rev-vdW-DF2 predicts that SnGeSe2 (Pmc21) (-2% uniaxial strain along [100]) has a unit-cell edge length a of 3.950 Å, a lattice constant b of 4.528 Å, a lattice parameter c of 11.29 Å, a calculated density of 5.744 g/cm³, an average nearest-neighbor distance of 2.630 Å and a shortest Sn–neighbor distance in the first coordination shell of 2.784 Å.

DFT (LDA) gives tetragonal BST50 (P4/mmm) (at 12 GPa) a unit-cell edge length a of 3.838 Å, a lattice parameter c of 7.669 Å, a calculated density of 6.123 g/cm³, an average nearest-neighbor distance of 2.066 Å and a mean Ti-site bond distance (CN = 6) of 1.919 Å.

DFT (LDA) predicts that RhIr3O8 (Cmmm) has a unit-cell edge length a of 6.282 Å, a lattice constant b of 6.303 Å, a lattice parameter c of 6.260 Å, a calculated density of 10.82 g/cm³, an average nearest-neighbor distance of 1.941 Å and a shortest O–neighbor distance in the first coordination shell of 1.936 Å.

DFT (r2SCAN) gives LaBiFe2O6 (R3) (+1.6% biaxial strain in the (0001) plane) a unit-cell edge length a of 5.695 Å, a lattice parameter c of 13.52 Å, a calculated density of 7.288 g/cm³, an average nearest-neighbor distance of 2.066 Å, a shortest Bi–neighbor distance in the first coordination shell of 2.323 Å and a first-shell Bi bond distance (max.) of 2.459 Å.